Computed values

HfO2/SiO2 on Si0.75Ge0.25(001) pseudomorphically strained to Si, Si atom (bonded to 1 H at 1.49 Å, 2 O at 1.63 Å and 1 Ge at 2.46 Å; bonded to the added H; 0.5 Å into the amorphous SiO2 from the Si0.75Ge0.25/SiO2 interface at the channel's upper face) at interstitial H (charge 0; spin moment 1 μB; 1.4 Å into the amorphous SiO2 from the Si0.75Ge0.25/SiO2 interface at the channel's upper face) in a stack / PBEsol ΔSCF on HSE06 geometries (remark: atoms' shifts narrowly missed their lab check; one small model of the interface; the alloy is an ordered stand-in; the frozen core made Si's shifts 12% too large in test molecules) / Si 2p core-level shift in the initial-state approximation, with respect to the same atom in the absence of the defect: -0.13 eV / ΔEB^final(Si 2p), screening term only, vs. the same atom without the defect: 0.18 eV
pseudomorphic Si0.5Ge0.5/Si(001), Si atom (bonded to 4 Si at 2.34 to 2.43 Å; 2.3 Å from the defect's centre; 2.0 Å into the Si from the interface) at a Si vacancy (charge -1; spin moment 1 μB; 3.4 Å into the Si from the interface) in a stack / PBEsol ΔSCF on HSE06 geometries (remark: atoms' shifts narrowly missed their lab check; one small model of the interface; atoms move off their sites; the frozen core made Si's shifts 12% too large in test molecules; includes this model's interface dipole) / Si 2p initial-state shift with respect to the average binding energy in the interior of the Si0.5Ge0.5 without the defect: -0.31 eV / final-state shift ΔE_fin(Si 2p) relative to the defect-free Si0.5Ge0.5 interior mean: -0.04 eV
4H-SiC with SiO2 films on its polar faces, Si atom (bonded to 3 C at 1.84 to 1.85 Å; 2.2 Å from the defect's centre; 1.2 Å into the 4H-SiC from the interface at the Si face (0001) of 4H-SiC) at an O vacancy with added F (charge 0; spin moment 1 μB; 1.0 Å into the amorphous SiO2 from the interface at the Si face (0001) of 4H-SiC) in a stack / PBEsol ΔSCF on HSE06 geometries (remark: atoms' shifts narrowly missed their lab check; one small model of the interface; the frozen core made Si's shifts 12% too large in test molecules) / initial-state contribution to the Si 2p core-level shift relative to the mean line position inside defect-free 4H-SiC: 0.16 eV / screening contribution to the Si 2p binding-energy shift, referenced to the average peak position inside the 4H-SiC without the defect: -0.21 eV